Calculated properties

[GGA-PBE] NiZnN2Cl2 (Amm2) (remark: doubtful: it includes the strain energy of another functional's geometry): energy of formation = 0.3 eV/atom